* adsorbed molybdenum cluster of 2 atoms on single-layer MoS2, unreacted with the surface: rev-vdW-DF2 (remark: the same calculation in r2SCAN+rVV10 missed its lab check; rests on an intact structure that is metastable against reacting with the surface) energy of the heaped or upright form less the flat-lying form 0.37 eV